{"compound": "Zn(C₂H₅)₂F_ads + MoOF₃_ads → MoO(C₂H₅)F₃_ads + Zn(C₂H₅)F_ads over Mo(110)", "method": "harmonic transition-state theory on rev-vdW-DF2", "remark": "this method missed its lab check on barriers; a bond is so stretched that an adsorbate may be little more than its pieces; the barrier may be far too high, as the path may not begin at the reactant's lowest pose; only an estimate, as no saddle converged", "log10 of the site-normalized forward rate constant in s⁻¹ at unit coverages, 200 °C": -1.5, "log10 of the site-normalized forward rate constant in s⁻¹ at unit coverages, 300 °C": 1.0, "log10 of the site-normalized forward rate constant in s⁻¹ at unit coverages, 400 °C": 2.7}
{"compound": "reaction RuO(tmm)* → RuO* + tmm* on Ru(0001)", "system": "tmm: trimethylenemethane", "method": "harmonic transition-state theory on optB88-vdW//rev-vdW-DF2", "remark": "the same calculation in rev-vdW-DF2 missed its lab check on barriers", "decadic logarithm of the forward rate coefficient in s⁻¹ at 200 °C": 6.5, "decadic logarithm of the forward rate coefficient in s⁻¹ at 300 °C": 7.7, "decadic logarithm of the forward rate coefficient in s⁻¹ at 400 °C": 8.6, "base-10 logarithm of the per-site reverse rate constant in s⁻¹ at 300 °C and unit coverages": 6.6}